Crystal  Case  Theory  Remark  Infrared intensity (per cell, summed over both in-plane directions) [km/mol]
α-cristobalite SiO2(101) with 4.9 single silanols per nm²  band of the bend of OH bonded to Hf and Si (one mode per cell) at the reacting site after the step O-HfCl3* + tBuOH → O-HfCl2(OtBu)* + HCl (earlier: HfCl4 binds at O-H and loses Cl as HCl), 1.6 nm² cell  PBEsol  not checked against measurements; the product may have lower forms; rough, from few k-points  42